Relaxed structures from a DFT study of a neutral Cd atom on Ga's site in clean GaAs(111)B-2×2

They can include metastable forms and reference structures, such as a clean host or a free molecule. Learned potentials proposed many of the starting structures, and made any amorphous part.

A slab (As72CdGa59H18), relaxed in r2SCAN+rVV10 with the first 45 atoms held:
150
Lattice="13.834 0 0 6.917 11.9806 0 0 0 32.5" pbc="T T F"
H 12.394 0.087 6
H 0.795 1.204 6
H 7.562 2.704 6
H 5.477 4.08 6
H 7.712 5.197 6
H 14.479 6.697 6
H 12.394 8.073 6
H 14.628 9.191 6
H 7.562 10.691 6
As 0 0 6.51
As 6.917 3.994 6.51
As 13.834 7.987 6.51
H 6.917 0 7.4
H 3.458 1.997 7.4
H 10.375 1.997 7.4
H 13.834 3.994 7.4
H 3.459 5.99 7.4
H 10.376 5.99 7.4
H 6.917 7.987 7.4
H 10.376 9.984 7.4
H 17.293 9.984 7.4
Ga 0 0 8.97
Ga 6.917 0 8.97
Ga 3.458 1.997 8.97
Ga 10.375 1.997 8.97
Ga 6.917 3.994 8.97
Ga 13.834 3.994 8.97
Ga 3.459 5.99 8.97
Ga 10.376 5.99 8.97
Ga 6.917 7.987 8.97
Ga 13.834 7.987 8.97
Ga 10.376 9.984 8.97
Ga 17.293 9.984 8.97
As 2.306 0 9.785
As 9.223 0 9.785
As 5.764 1.997 9.785
As 12.681 1.997 9.785
As 2.306 3.994 9.785
As 9.223 3.994 9.785
As 5.764 5.99 9.785
As 12.681 5.99 9.785
As 9.223 7.987 9.785
As 16.14 7.987 9.785
As 5.764 9.984 9.785
As 12.681 9.984 9.785
Ga 2.282 -0.001 12.244
Ga 5.781 2.01 12.23
Ga 12.7 1.981 12.231
Ga 9.199 3.993 12.243
Ga 16.125 3.992 12.202
Ga 5.783 5.974 12.231
Ga 12.7 6.005 12.23
Ga 9.215 7.985 12.205
Ga 16.116 7.986 12.244
Ga 5.786 9.992 12.228
Ga 12.703 9.974 12.228
Ga 16.132 11.979 12.205
As 4.616 0.001 13.023
As 4.595 3.994 13.003
As 11.534 3.994 13.018
As 4.616 7.986 13.023
As 11.525 7.994 13.003
As 18.441 11.974 13.003
As 8.072 1.986 13.07
As 14.99 2.006 13.076
As 8.073 6 13.075
As 14.99 5.981 13.075
As 8.074 9.973 13.074
As 14.991 9.993 13.076
Ga 4.602 3.989 15.419
Ga 11.538 7.994 15.419
Ga 18.454 11.967 15.418
Ga 8.069 1.99 15.521
Ga 14.983 2.002 15.528
Ga 11.537 3.992 15.486
Ga 8.071 5.99 15.527
Ga 14.984 5.981 15.526
Ga 4.625 7.982 15.492
Ga 8.069 9.971 15.526
Ga 14.986 9.99 15.528
Ga 11.54 11.979 15.492
As 3.475 2.016 16.293
As 10.403 1.961 16.266
As 6.867 3.993 16.279
As 3.476 5.97 16.291
As 10.405 6.028 16.269
As 13.808 7.988 16.302
As 10.393 9.964 16.291
As 17.312 10.003 16.29
As 20.724 11.979 16.3
As 6.914 0.003 16.377
As 13.827 3.994 16.377
As 6.915 7.984 16.378
Ga 13.773 0.008 18.742
Ga 10.413 1.941 18.707
Ga 3.509 2.037 18.74
Ga 6.861 3.983 18.719
Ga 3.511 5.937 18.738
Ga 10.416 6.031 18.712
Ga 13.773 7.968 18.746
Ga 10.404 9.916 18.738
Ga 17.321 10.038 18.736
Ga 6.92 0.003 18.851
Ga 13.827 3.991 18.852
Ga 6.923 7.973 18.853
As 9.223 3.994 19.17
As 16.143 7.986 19.322
As 9.224 11.978 19.322
As 2.322 3.993 19.648
As 9.237 0.011 19.672
As 5.767 2.011 19.694
As 12.666 1.992 19.682
As 5.77 5.972 19.687
As 12.669 5.995 19.694
As 9.238 7.974 19.677
As 12.676 9.972 19.658
As 19.592 9.996 19.66
Cd 9.23 3.987 21.654
Ga 16.15 7.98 21.688
Ga 9.227 11.97 21.688
Ga 2.505 3.982 22.134
Ga 12.593 9.805 22.141
Ga 19.504 10.149 22.142
Ga 9.387 0.001 22.18
Ga 12.6 1.856 22.187
Ga 5.685 2.128 22.205
Ga 5.698 5.835 22.194
Ga 12.608 6.126 22.204
Ga 9.392 7.967 22.186
As 1.216 1.91 22.696
As 15.059 6.069 22.704
As 18.353 8.001 22.706
As 15.032 9.888 22.696
As 8.106 10.071 22.703
As 11.426 11.958 22.707
As 8.066 1.998 22.817
As 11.533 3.998 22.821
As 8.075 5.984 22.831
As 11.524 0.004 23.33
As 4.603 3.995 23.334
As 11.529 7.993 23.336
As 1.604 1.248 25.02
As 15.451 6.738 25.024
As 17.581 8.013 25.025
As 15.412 9.219 25.019
As 8.48 10.746 25.023
As 10.649 11.953 25.026
As 8.511 2.736 25.112
As 10.669 3.982 25.114
As 8.511 5.228 25.124

A slab (As72CdGa59H18, net moment 0.9 μB), relaxed in r2SCAN+rVV10 with the first 45 atoms held:
150
Lattice="13.834 0 0 6.917 11.9806 0 0 0 32.5" pbc="T T F"
H 12.394 0.087 6
H 0.795 1.204 6
H 7.562 2.704 6
H 5.477 4.08 6
H 7.712 5.197 6
H 14.479 6.697 6
H 12.394 8.073 6
H 14.628 9.191 6
H 7.562 10.691 6
As 0 0 6.51
As 6.917 3.994 6.51
As 13.834 7.987 6.51
H 6.917 0 7.4
H 3.458 1.997 7.4
H 10.375 1.997 7.4
H 13.834 3.994 7.4
H 3.459 5.99 7.4
H 10.376 5.99 7.4
H 6.917 7.987 7.4
H 10.376 9.984 7.4
H 17.293 9.984 7.4
Ga 0 0 8.97
Ga 6.917 0 8.97
Ga 3.458 1.997 8.97
Ga 10.375 1.997 8.97
Ga 6.917 3.994 8.97
Ga 13.834 3.994 8.97
Ga 3.459 5.99 8.97
Ga 10.376 5.99 8.97
Ga 6.917 7.987 8.97
Ga 13.834 7.987 8.97
Ga 10.376 9.984 8.97
Ga 17.293 9.984 8.97
As 2.306 0 9.785
As 9.223 0 9.785
As 5.764 1.997 9.785
As 12.681 1.997 9.785
As 2.306 3.994 9.785
As 9.223 3.994 9.785
As 5.764 5.99 9.785
As 12.681 5.99 9.785
As 9.223 7.987 9.785
As 16.14 7.987 9.785
As 5.764 9.984 9.785
As 12.681 9.984 9.785
Ga 2.283 0.003 12.241
Ga 5.781 2.013 12.23
Ga 12.7 1.982 12.232
Ga 9.2 3.993 12.242
Ga 16.132 3.993 12.205
Ga 5.782 5.975 12.231
Ga 12.697 6.005 12.229
Ga 9.216 7.986 12.204
Ga 16.115 7.988 12.242
Ga 5.78 9.999 12.229
Ga 12.699 9.97 12.232
Ga 16.132 11.978 12.203
As 4.616 0.001 13.021
As 11.52 0.001 13.016
As 4.603 3.993 13.018
As 11.534 3.994 13.02
As 4.615 7.988 13.017
As 11.521 7.987 13.016
As 1.157 2.007 13.073
As 8.074 1.985 13.063
As 8.074 5.999 13.069
As 14.987 5.98 13.064
As 8.074 9.976 13.059
As 14.99 9.994 13.073
Ga 11.528 -0.001 15.438
Ga 4.615 3.997 15.441
Ga 11.531 7.985 15.438
Ga 4.622 0.003 15.489
Ga 8.068 1.987 15.509
Ga 14.987 2.004 15.524
Ga 11.541 3.994 15.488
Ga 8.067 5.997 15.519
Ga 14.982 5.982 15.51
Ga 4.623 7.986 15.484
Ga 8.068 9.976 15.503
Ga 14.984 9.992 15.523
As 3.478 2.018 16.296
As 10.389 1.981 16.284
As 6.898 3.987 16.288
As 3.465 5.975 16.278
As 10.393 6.007 16.288
As 13.812 7.986 16.295
As 10.389 9.965 16.278
As 17.309 10.001 16.288
As 20.727 11.976 16.288
As 6.913 0.004 16.371
As 13.834 3.995 16.372
As 6.917 7.994 16.356
Ga 3.495 2.049 18.743
Ga 10.4 1.958 18.726
Ga 6.854 4.019 18.726
Ga 3.518 5.949 18.719
Ga 10.41 6.034 18.732
Ga 13.791 7.983 18.734
Ga 10.399 9.926 18.718
Ga 17.325 10.029 18.732
Ga 20.692 11.964 18.726
Ga 6.91 0.013 18.845
Ga 13.847 3.993 18.846
Ga 6.907 7.968 18.825
As 9.218 4 19.346
As 16.15 7.985 19.346
As 9.222 11.976 19.319
As 9.236 0.005 19.646
As 12.678 1.978 19.634
As 5.759 5.982 19.646
As 12.669 9.973 19.634
As 5.762 2.025 19.679
As 2.333 4.005 19.669
As 12.682 6.001 19.658
As 9.231 7.979 19.654
As 19.59 9.983 19.666
Ga 9.266 4.014 21.718
Ga 16.143 8.03 21.719
Ga 9.215 11.955 21.685
Ga 9.395 0.025 22.136
Ga 12.595 1.819 22.108
Ga 12.623 6.148 22.146
Ga 9.441 7.961 22.146
Ga 12.581 9.82 22.108
Ga 5.656 2.158 22.179
Ga 2.5 3.971 22.172
Ga 19.478 10.153 22.155
Cd 5.643 5.773 22.287
As 1.179 1.887 22.686
As 8.124 2.1 22.717
As 11.501 3.972 22.682
As 15.055 6.085 22.718
As 14.988 9.947 22.68
As 8.103 10.031 22.689
As 11.428 11.951 22.691
As 8.23 5.897 22.813
As 18.288 8.076 22.819
As 11.515 0.027 23.313
As 11.561 7.994 23.312
As 4.49 3.791 23.508
As 1.571 1.208 25.007
As 8.608 2.727 25.04
As 10.818 3.865 25.018
As 15.355 6.819 25.041
As 15.236 9.302 25.016
As 8.491 10.707 25.008
As 10.639 11.95 25.009
As 8.739 5.21 25.093
As 17.44 8.173 25.097

A slab (As72CdGa59H18), relaxed in r2SCAN+rVV10 with the first 45 atoms held:
150
Lattice="13.834 0 0 6.917 11.9806 0 0 0 32.5" pbc="T T F"
H 12.394 0.087 6
H 0.795 1.204 6
H 7.562 2.704 6
H 5.477 4.08 6
H 7.712 5.197 6
H 14.479 6.697 6
H 12.394 8.073 6
H 14.628 9.191 6
H 7.562 10.691 6
As 0 0 6.51
As 6.917 3.994 6.51
As 13.834 7.987 6.51
H 6.917 0 7.4
H 3.458 1.997 7.4
H 10.375 1.997 7.4
H 13.834 3.994 7.4
H 3.459 5.99 7.4
H 10.376 5.99 7.4
H 6.917 7.987 7.4
H 10.376 9.984 7.4
H 17.293 9.984 7.4
Ga 0 0 8.97
Ga 6.917 0 8.97
Ga 3.458 1.997 8.97
Ga 10.375 1.997 8.97
Ga 6.917 3.994 8.97
Ga 13.834 3.994 8.97
Ga 3.459 5.99 8.97
Ga 10.376 5.99 8.97
Ga 6.917 7.987 8.97
Ga 13.834 7.987 8.97
Ga 10.376 9.984 8.97
Ga 17.293 9.984 8.97
As 2.306 0 9.785
As 9.223 0 9.785
As 5.764 1.997 9.785
As 12.681 1.997 9.785
As 2.306 3.994 9.785
As 9.223 3.994 9.785
As 5.764 5.99 9.785
As 12.681 5.99 9.785
As 9.223 7.987 9.785
As 16.14 7.987 9.785
As 5.764 9.984 9.785
As 12.681 9.984 9.785
Ga 2.282 0.001 12.246
Ga 5.782 2.013 12.23
Ga 12.698 1.981 12.233
Ga 9.198 3.993 12.242
Ga 16.121 3.992 12.199
Ga 5.783 5.972 12.232
Ga 12.699 6.006 12.233
Ga 9.221 7.994 12.199
Ga 16.117 7.984 12.246
Ga 5.784 9.995 12.233
Ga 12.701 9.971 12.233
Ga 16.137 11.971 12.198
As 4.615 0.002 13.026
As 8.081 1.974 13.049
As 4.585 3.994 12.998
As 11.533 3.994 13.023
As 4.616 7.985 13.027
As 11.523 7.991 13.02
As 18.439 11.979 13.019
As 14.989 2.006 13.08
As 8.082 6.014 13.054
As 14.989 5.981 13.078
As 8.073 9.975 13.077
As 14.991 9.993 13.077
Ga 11.53 0.002 15.442
Ga 4.626 3.987 15.414
Ga 11.531 7.98 15.443
Ga 4.622 0.002 15.496
Ga 1.161 2.002 15.532
Ga 8.065 1.996 15.49
Ga 11.538 3.993 15.492
Ga 8.069 5.985 15.497
Ga 14.996 5.98 15.531
Ga 4.624 7.981 15.497
Ga 8.063 9.965 15.529
Ga 14.98 9.998 15.529
As 6.896 3.995 16.2
As 13.808 0 16.304
As 3.482 2.021 16.31
As 10.386 1.982 16.292
As 3.484 5.966 16.307
As 10.39 6.01 16.298
As 13.811 7.989 16.304
As 10.39 9.965 16.294
As 17.307 10.005 16.293
As 6.911 0.014 16.382
As 13.831 3.994 16.379
As 6.912 7.976 16.385
Ga 10.433 1.958 18.738
Ga 10.448 6.019 18.747
Ga 13.782 7.985 18.743
Ga 10.402 9.918 18.736
Ga 17.316 10.039 18.734
Ga 20.689 11.972 18.742
Ga 3.479 2.001 18.762
Cd 6.794 3.991 18.758
Ga 3.487 5.959 18.757
Ga 13.845 3.988 18.851
Ga 6.903 7.996 18.863
Ga 13.815 11.968 18.86
As 9.301 4.002 19.346
As 9.197 11.952 19.349
As 16.127 8.009 19.351
As 9.229 0.018 19.655
As 12.691 1.984 19.672
As 2.327 3.99 19.666
As 12.707 6.01 19.678
As 9.234 7.971 19.656
As 12.665 9.958 19.668
As 19.573 10.016 19.672
As 5.679 1.9 19.756
As 5.685 6.101 19.763
Ga 9.248 3.993 21.697
Ga 16.14 7.995 21.721
Ga 9.222 11.969 21.719
Ga 9.398 0.011 22.144
Ga 9.399 7.972 22.145
Ga 12.59 1.836 22.158
Ga 5.646 2.129 22.198
Ga 2.491 3.99 22.158
Ga 5.651 5.853 22.206
Ga 12.592 6.148 22.164
Ga 12.574 9.818 22.153
Ga 19.491 10.147 22.157
As 1.196 1.911 22.723
As 8.109 2.083 22.712
As 11.45 3.993 22.743
As 8.112 5.902 22.717
As 15.032 6.072 22.728
As 15.014 9.918 22.707
As 8.096 10.047 22.708
As 18.336 8.01 22.778
As 11.418 11.957 22.777
As 11.515 0.007 23.328
As 11.517 7.983 23.329
As 4.596 3.992 23.355
As 1.555 1.214 25.046
As 8.514 2.749 25.036
As 8.514 5.232 25.039
As 15.393 6.771 25.049
As 15.353 9.255 25.037
As 8.431 10.711 25.038
As 10.664 3.99 25.059
As 17.52 8.052 25.084
As 10.599 11.913 25.082

A slab (As72CdGa59H18), relaxed in r2SCAN+rVV10 with the first 45 atoms held:
150
Lattice="13.834 0 0 6.917 11.9806 0 0 0 32.5" pbc="T T F"
H 12.394 0.087 6
H 0.795 1.204 6
H 7.562 2.704 6
H 5.477 4.08 6
H 7.712 5.197 6
H 14.479 6.697 6
H 12.394 8.073 6
H 14.628 9.191 6
H 7.562 10.691 6
As 0 0 6.51
As 6.917 3.994 6.51
As 13.834 7.987 6.51
H 6.917 0 7.4
H 3.458 1.997 7.4
H 10.375 1.997 7.4
H 13.834 3.994 7.4
H 3.459 5.99 7.4
H 10.376 5.99 7.4
H 6.917 7.987 7.4
H 10.376 9.984 7.4
H 17.293 9.984 7.4
Ga 0 0 8.97
Ga 6.917 0 8.97
Ga 3.458 1.997 8.97
Ga 10.375 1.997 8.97
Ga 6.917 3.994 8.97
Ga 13.834 3.994 8.97
Ga 3.459 5.99 8.97
Ga 10.376 5.99 8.97
Ga 6.917 7.987 8.97
Ga 13.834 7.987 8.97
Ga 10.376 9.984 8.97
Ga 17.293 9.984 8.97
As 2.306 0 9.785
As 9.223 0 9.785
As 5.764 1.997 9.785
As 12.681 1.997 9.785
As 2.306 3.994 9.785
As 9.223 3.994 9.785
As 5.764 5.99 9.785
As 12.681 5.99 9.785
As 9.223 7.987 9.785
As 16.14 7.987 9.785
As 5.764 9.984 9.785
As 12.681 9.984 9.785
Ga 2.288 0.008 12.236
Ga 5.783 2.012 12.233
Ga 12.701 1.979 12.234
Ga 9.204 3.984 12.237
Ga 16.132 3.994 12.207
Ga 5.782 5.974 12.23
Ga 12.697 6.004 12.233
Ga 9.216 7.986 12.204
Ga 16.105 7.985 12.236
Ga 5.783 9.997 12.23
Ga 12.698 9.969 12.233
Ga 16.133 11.977 12.207
As 4.617 0.002 13.025
As 11.521 0 13.023
As 4.603 3.994 13.023
As 11.533 3.993 13.024
As 11.521 7.987 13.023
As 18.433 7.987 12.995
As 8.082 9.989 13.049
As 8.073 1.986 13.076
As 14.991 2.008 13.078
As 8.081 5.987 13.051
As 14.988 5.98 13.077
As 14.988 9.993 13.078
Ga 4.613 3.992 15.447
Ga 11.53 7.985 15.447
Ga 18.449 11.975 15.447
Ga 8.063 1.993 15.527
Ga 14.981 1.994 15.531
Ga 11.536 3.998 15.494
Ga 8.062 6.005 15.491
Ga 14.993 5.978 15.529
Ga 4.632 7.98 15.452
Ga 8.066 9.961 15.489
Ga 14.992 9.988 15.53
Ga 11.536 11.969 15.495
As 3.474 2.012 16.297
As 10.389 1.983 16.293
As 6.891 4.005 16.309
As 3.481 5.977 16.302
As 10.382 6.014 16.299
As 6.907 7.991 16.274
As 13.812 7.986 16.305
As 10.384 9.962 16.301
As 17.316 9.996 16.298
As 20.726 11.971 16.307
As 6.913 0.001 16.38
As 13.827 3.994 16.38
Ga 3.485 2.02 18.74
Ga 10.404 1.956 18.735
Ga 10.43 6.044 18.746
Ga 13.8 7.98 18.746
Ga 17.322 10.042 18.745
Ga 13.768 0.008 18.752
Ga 6.843 3.978 18.753
Ga 3.489 5.896 18.751
Ga 10.451 9.914 18.751
Ga 13.829 3.984 18.853
Cd 6.914 7.986 18.86
Ga 13.841 11.978 18.853
As 9.216 4.008 19.339
As 16.161 7.978 19.338
As 9.222 11.958 19.337
As 9.228 0.021 19.664
As 5.749 1.992 19.675
As 12.662 2.004 19.674
As 2.298 3.965 19.664
As 5.697 5.888 19.734
As 12.694 6.001 19.675
As 9.346 7.995 19.721
As 12.712 9.978 19.674
As 19.529 10.105 19.743
Ga 9.217 4.005 21.707
Ga 16.161 7.983 21.706
Ga 9.218 11.961 21.706
Ga 9.413 0.008 22.156
Ga 12.58 1.836 22.163
Ga 5.662 2.151 22.164
Ga 2.493 3.975 22.155
Ga 5.647 5.773 22.183
Ga 12.599 6.158 22.163
Ga 9.471 7.979 22.174
Ga 12.603 9.811 22.162
Ga 19.486 10.18 22.195
As 1.192 1.906 22.711
As 8.11 2.079 22.712
As 11.439 4.001 22.715
As 8.11 5.921 22.721
As 15.044 6.061 22.712
As 18.372 7.98 22.726
As 15.046 9.905 22.712
As 8.114 10.043 22.723
As 11.439 11.967 22.714
As 11.506 0.035 23.383
As 4.586 3.953 23.385
As 11.572 7.987 23.386
As 1.589 1.237 25.031
As 8.508 2.748 25.032
As 10.658 3.99 25.034
As 8.509 5.231 25.035
As 15.424 6.743 25.032
As 17.575 7.982 25.039
As 15.428 9.226 25.032
As 8.509 10.734 25.037
As 10.657 11.978 25.034

A slab (As72CdGa59H18), relaxed in r2SCAN+rVV10 with the first 45 atoms held:
150
Lattice="13.834 0 0 6.917 11.9806 0 0 0 32.5" pbc="T T F"
H 12.394 0.087 6
H 0.795 1.204 6
H 7.562 2.704 6
H 5.477 4.08 6
H 7.712 5.197 6
H 14.479 6.697 6
H 12.394 8.073 6
H 14.628 9.191 6
H 7.562 10.691 6
As 0 0 6.51
As 6.917 3.994 6.51
As 13.834 7.987 6.51
H 6.917 0 7.4
H 3.458 1.997 7.4
H 10.375 1.997 7.4
H 13.834 3.994 7.4
H 3.459 5.99 7.4
H 10.376 5.99 7.4
H 6.917 7.987 7.4
H 10.376 9.984 7.4
H 17.293 9.984 7.4
Ga 0 0 8.97
Ga 6.917 0 8.97
Ga 3.458 1.997 8.97
Ga 10.375 1.997 8.97
Ga 6.917 3.994 8.97
Ga 13.834 3.994 8.97
Ga 3.459 5.99 8.97
Ga 10.376 5.99 8.97
Ga 6.917 7.987 8.97
Ga 13.834 7.987 8.97
Ga 10.376 9.984 8.97
Ga 17.293 9.984 8.97
As 2.306 0 9.785
As 9.223 0 9.785
As 5.764 1.997 9.785
As 12.681 1.997 9.785
As 2.306 3.994 9.785
As 9.223 3.994 9.785
As 5.764 5.99 9.785
As 12.681 5.99 9.785
As 9.223 7.987 9.785
As 16.14 7.987 9.785
As 5.764 9.984 9.785
As 12.681 9.984 9.785
Ga 9.212 0.004 12.208
Ga 5.782 2.012 12.235
Ga 12.697 1.986 12.234
Ga 2.306 3.99 12.208
Ga 9.191 4.005 12.23
Ga 5.8 5.969 12.221
Ga 12.698 6.004 12.235
Ga 9.212 7.97 12.194
Ga 16.125 7.985 12.247
Ga 5.784 9.993 12.236
Ga 12.698 9.96 12.234
Ga 9.196 11.971 12.247
As 11.519 0.003 13.022
As 4.607 3.996 13.032
As 11.526 3.998 13.032
As 8.073 6.002 13.003
As 4.622 7.983 13.034
As 11.517 7.986 13.032
As 11.532 11.978 13.026
As 8.072 1.996 13.082
As 14.988 2.006 13.078
As 14.992 5.98 13.077
As 8.072 9.966 13.085
As 14.991 9.995 13.078
Ga 11.525 0.007 15.444
Ga 8.049 1.972 15.535
Ga 14.978 1.995 15.527
Ga 4.598 3.946 15.459
Ga 11.562 4 15.502
Ga 15.001 5.976 15.528
Ga 11.577 7.975 15.458
Ga 18.45 8.002 15.506
Ga 8.055 9.987 15.539
Ga 14.993 9.991 15.527
Ga 11.535 11.962 15.494
Cd 8.065 5.999 15.568
As 13.794 0.021 16.314
As 3.446 1.985 16.304
As 10.383 1.994 16.296
As 3.488 5.966 16.297
As 13.848 7.998 16.313
As 10.39 9.951 16.296
As 17.297 10.025 16.306
As 6.821 3.898 16.361
As 13.848 3.991 16.386
As 10.51 6.02 16.351
As 13.822 11.964 16.386
As 6.846 8.102 16.454
Ga 3.489 2.03 18.747
Ga 10.404 1.956 18.738
Ga 3.5 5.938 18.739
Ga 10.407 9.925 18.739
Ga 17.325 10.035 18.748
Ga 13.772 0.001 18.754
Ga 6.839 3.957 18.764
Ga 10.448 6.036 18.756
Ga 13.789 7.981 18.753
Ga 13.839 3.993 18.858
Ga 6.897 8.016 18.884
Ga 13.828 11.974 18.858
As 9.218 4.002 19.336
As 16.151 7.985 19.35
As 9.219 11.97 19.35
As 9.234 0.006 19.667
As 5.744 1.984 19.711
As 12.671 1.991 19.676
As 2.326 3.99 19.666
As 5.763 5.977 19.676
As 12.702 6.001 19.71
As 9.236 7.981 19.665
As 12.675 9.965 19.676
As 19.578 10.019 19.716
Ga 9.224 3.994 21.703
Ga 16.148 7.987 21.718
Ga 9.221 11.974 21.718
Ga 9.408 0.004 22.157
Ga 12.585 1.838 22.163
Ga 5.662 2.145 22.185
Ga 2.497 3.99 22.156
Ga 5.671 5.826 22.159
Ga 12.604 6.154 22.184
Ga 9.412 7.985 22.151
Ga 12.588 9.817 22.163
Ga 19.497 10.16 22.189
As 1.197 1.918 22.721
As 8.112 2.075 22.72
As 11.44 3.997 22.722
As 8.115 5.913 22.718
As 15.044 6.066 22.737
As 18.364 7.989 22.732
As 15.033 9.907 22.721
As 8.109 10.056 22.729
As 11.435 11.969 22.74
As 4.609 3.995 23.344
As 11.525 7.988 23.344
As 11.516 0.018 23.355
As 1.582 1.24 25.041
As 8.507 2.752 25.038
As 10.656 3.992 25.039
As 8.507 5.235 25.036
As 17.583 7.998 25.049
As 15.428 9.233 25.041
As 8.49 10.736 25.047
As 15.439 6.749 25.053
As 10.644 11.968 25.055

A slab (As72CdGa59H18), relaxed in r2SCAN+rVV10 with the first 45 atoms held:
150
Lattice="13.834 0 0 6.917 11.9806 0 0 0 32.5" pbc="T T F"
H 12.394 0.087 6
H 0.795 1.204 6
H 7.562 2.704 6
H 5.477 4.08 6
H 7.712 5.197 6
H 14.479 6.697 6
H 12.394 8.073 6
H 14.628 9.191 6
H 7.562 10.691 6
As 0 0 6.51
As 6.917 3.994 6.51
As 13.834 7.987 6.51
H 6.917 0 7.4
H 3.458 1.997 7.4
H 10.375 1.997 7.4
H 13.834 3.994 7.4
H 3.459 5.99 7.4
H 10.376 5.99 7.4
H 6.917 7.987 7.4
H 10.376 9.984 7.4
H 17.293 9.984 7.4
Ga 0 0 8.97
Ga 6.917 0 8.97
Ga 3.458 1.997 8.97
Ga 10.375 1.997 8.97
Ga 6.917 3.994 8.97
Ga 13.834 3.994 8.97
Ga 3.459 5.99 8.97
Ga 10.376 5.99 8.97
Ga 6.917 7.987 8.97
Ga 13.834 7.987 8.97
Ga 10.376 9.984 8.97
Ga 17.293 9.984 8.97
As 2.306 0 9.785
As 9.223 0 9.785
As 5.764 1.997 9.785
As 12.681 1.997 9.785
As 2.306 3.994 9.785
As 9.223 3.994 9.785
As 5.764 5.99 9.785
As 12.681 5.99 9.785
As 9.223 7.987 9.785
As 16.14 7.987 9.785
As 5.764 9.984 9.785
As 12.681 9.984 9.785
Ga 2.283 0 12.247
Ga 9.213 0.004 12.208
Ga 5.777 2.02 12.22
Ga 12.708 1.978 12.235
Ga 2.308 3.987 12.193
Ga 9.198 3.993 12.247
Ga 5.782 5.961 12.22
Ga 12.707 6.003 12.234
Ga 9.213 7.977 12.209
Ga 16.119 7.982 12.248
Ga 5.779 9.99 12.235
Ga 12.696 9.973 12.234
As 4.6 3.997 12.926
As 4.615 0.007 13.034
As 11.519 0 13.024
As 11.535 3.993 13.027
As 4.616 7.981 13.034
As 11.521 7.988 13.024
As 1.159 2.007 13.089
As 8.067 1.992 13.085
As 8.071 5.998 13.09
As 14.995 5.977 13.085
As 8.072 9.972 13.079
As 14.989 9.996 13.078
Ga 11.54 7.982 15.445
Ga 18.445 11.97 15.445
Ga 1.139 1.959 15.546
Ga 8.092 1.995 15.538
Cd 4.616 3.987 15.455
Ga 11.556 3.985 15.496
Ga 8.111 5.985 15.546
Ga 14.979 5.997 15.539
Ga 18.445 7.999 15.506
Ga 8.065 9.958 15.529
Ga 14.98 9.997 15.528
Ga 11.521 11.962 15.505
As 3.411 1.922 16.349
As 10.412 1.974 16.306
As 10.429 6.014 16.309
As 13.799 8.009 16.317
As 10.387 9.946 16.306
As 17.295 10.021 16.309
As 20.702 11.952 16.318
As 6.905 0.014 16.381
As 7.003 4.004 16.359
As 13.843 3.988 16.382
As 17.25 6.077 16.359
As 6.911 7.974 16.382
Ga 10.419 1.945 18.749
Ga 10.407 9.925 18.749
Ga 3.475 2.007 18.756
Ga 6.901 3.989 18.763
Ga 3.48 5.964 18.766
Ga 10.422 6.031 18.751
Ga 13.778 7.988 18.758
Ga 17.323 10.031 18.752
Ga 20.693 11.965 18.758
Ga 6.915 0.001 18.852
Ga 13.84 3.988 18.854
Ga 6.916 7.978 18.854
As 9.254 3.99 19.384
As 16.131 8.005 19.386
As 9.213 11.953 19.384
As 9.235 0.003 19.673
As 5.758 2.01 19.671
As 12.685 1.981 19.682
As 2.326 3.987 19.666
As 5.762 5.972 19.677
As 12.687 5.998 19.686
As 9.237 7.977 19.672
As 12.675 9.977 19.682
As 19.59 9.984 19.686
Ga 9.25 3.992 21.743
Ga 16.134 8.001 21.746
Ga 9.214 11.958 21.743
Ga 9.412 0.001 22.164
Ga 12.596 1.83 22.17
Ga 5.675 2.154 22.155
Ga 2.496 3.989 22.153
Ga 5.675 5.824 22.161
Ga 12.598 6.149 22.173
Ga 9.412 7.978 22.163
Ga 12.588 9.822 22.17
Ga 19.506 10.136 22.173
As 1.202 1.914 22.733
As 8.119 2.073 22.73
As 8.119 5.908 22.734
As 15.037 6.064 22.735
As 18.358 7.982 22.738
As 11.441 11.978 22.733
As 11.46 3.99 22.755
As 15.027 9.917 22.751
As 8.111 10.043 22.752
As 4.613 3.988 23.334
As 11.53 7.984 23.341
As 18.446 11.977 23.34
As 1.594 1.237 25.054
As 8.508 2.747 25.053
As 10.66 3.987 25.069
As 8.509 5.23 25.055
As 15.427 6.741 25.056
As 17.577 7.982 25.058
As 15.426 9.225 25.067
As 8.51 10.734 25.067
As 10.661 11.976 25.055
